First-principles data

compound; case; method; spin density integrated over the atom's Voronoi cell [electrons]
tetragonal rutile SnO₂; Ti_Sn, charge +1, spin 1/2, about C2v symmetry, nucleus: Sn with 6 O at 2.05 to 2.10 Å, 4.76 Å from the atom with the most spin; PBEsol on HSE06 geometries; -0.001